Calculated properties

PET-OMat-S (machine-learned potential) gives the (11-20) surface of CdHgSTe (R3m, No. 160) (thickness t = 8.7 Å) a surface energy of 0.1 J/m2.

PET-OMat-S (machine-learned potential) gives the (001) surface of BaSi (Cmcm) (10.2 Å film) a surface energy of 0.5 J/m2.

MACE-MPA-0 (machine-learned potential) predicts that the (010) surface of GaAl4P4As (Cm, No. 8) (thickness t = 7.9 Å) has a surface energy of 0.8 J/m2.

RPBE predicts that the (11-20) surface of In4NP2As (R3m, No. 160) (thickness t = 4.0 Å) (remark: doubtful: it includes the strain energy of another functional's geometry) has a surface energy of 0.3 J/m2.

rev-vdW-DF2 gives the (11-20) surface of MoWN2 (molybdenum tungsten nitride) (P-6m2, No. 187) (thickness t = 7.1 Å) (remark: doubtful: it includes the strain energy of another functional's geometry) a surface energy of 2.4 J/m2.

DFT (PBE) gives the (11-20) surface of gray antimony (Sb) (thickness t = 8.8 Å) a surface energy of 0.3 J/m2.

DFT-LDA predicts that the (11-20) surface of CdZnSeTe (R3m, No. 160) (thickness t = 12.7 Å) has a surface energy of 0.2 J/m2.

PBE+D3(BJ) gives the (100) surface of rutile SnO2 (thickness t = 9.7 Å) (remark: doubtful: it includes the strain energy of another functional's geometry) a surface energy of 1.5 J/m2.